DFT results

We ran sX-LDA on Sr2SH2 [P-3m1] and found that its calculated lowest direct bandgap is 3.512 eV and its median optical excitation energy is 7.204 eV.
We ran r2SCAN on monoclinic MgZn7O8 [Cm] (ε_biax = -1.6% in the (100) plane) and found that its hole conductivity effective mass (directional harmonic mean) is 0.711 mₑ, its energy difference ΔE with respect to the unstrained lattice is 3.397 meV per atom and its mean biaxial stress (tension positive) is -2.827 GPa.
We ran HSE06 on Hf8Ni4As3P [Cm] (+0.75% biaxial strain in the (001) plane) and found that its average DOS within approximately ±0.4 eV of the Fermi level is 0.450 states/eV per atom.
When monoclinic YAgSSe [P21] (P = 2 GPa) is calculated with DD-r2SCANH, the calculated band gap Eg is 2.1 eV.
We ran PBEsol on cubic PaRu2In [Fm-3m] (+1.6% (001) biaxial strain, out-of-plane dimension fixed) and found that its calculated band gap Eg is 0.0 eV.
When trigonal HfTi2Te6 [P-31m] (ε_biax = -1.2% in the (0001) plane) is calculated with r2SCAN+D3(BJ), the calculated band gap Eg is 0.0 eV.
When orthorhombic VSnS3Se [Ima2] (+2% (001) biaxial strain, out-of-plane dimension fixed) is calculated with r2SCAN, the magnetic moment per atom is 0.2 μB per atom.
We ran HSE12 on cubic MgMnF6 [Fm-3m] (magnetic configuration: parallel) and found that its calculated band gap Eg is 5.6 eV.
We ran LDA on orthorhombic Ta3O8 [Pmma] (under uniaxial strain of +0.75% in the [010] direction) and found that its average DOS within approximately ±0.4 eV of the Fermi level is 0.401 states/eV per atom.
We ran HSE06+D3(BJ) on monoclinic C6H7NO3 [P21/m] (remark: doubtful) and found that its hole conductivity effective mass (directional harmonic mean) is 2.425 mₑ.
When tetragonal silicon disulfide [I-42d] is calculated with HSE06, the calculated lowest direct bandgap is 4.413 eV and the hole conductivity effective mass (directional harmonic mean) is 1.144 mₑ.
We ran PBEsol on monoclinic SnSO3 [P21/m] (remark: without LO-TO splitting) and found that its highest phonon wavenumber at q = 0 (without LO–TO splitting) is 897 cm-1.